Simulation summary

Te, (10-11)-oriented slab, approximately 10 Å thick, with S on the outermost Te sites by HSE06+D3(BJ) → calculated energy band gap 0.75 eV
3R-CaSi2 in R-3m, neutral C interstitial, under -1.2% of biaxial strain in the (0001) plane, 48-atom cell by WC → density of states within about 0.4 eV of the Fermi energy 0.207 states/eV per atom
ThRu2B2 (thorium ruthenium boride) in No. 70, (001) face, 7.5 Å slab by DFT-r2SCAN → calculated energy band gap 0.00 eV
RuTi intermetallic, (110)-oriented slab, approximately 9 Å thick, with Ta on the outermost Ti sites by DFT-PBE → average nearest-neighbour interatomic distance 2.618 Å, thickness d from the bottommost to the topmost atom 6.752 Å, minimum distance d_min from a substitution site to any atom in the rest of the slab 2.676 Å
TiWSi4 (titanium tungsten silicide) in No. 22, (110) face, 8.0 Å slab by DFT (LDA) → vacuum work function 4.53 eV
B1 PbS(001) slab, 8.9 Å slab by DFT-PBEsol → ionization energy 4.43 eV [lab value: PbS (Fm-3m): ionisation energy 5 eV (photoemission threshold)]
Al3P2As(11-20) slab in No. 156, 5.9 Å slab by SevenNet-l3i5 (machine-learned potential) → surface energy σ 0.86 J m⁻²
Ba2MgInSiGe in Cm by PET-MAD-S 1.6 (machine-learned potential) → mean atomic volume 30.9 Å^3/atom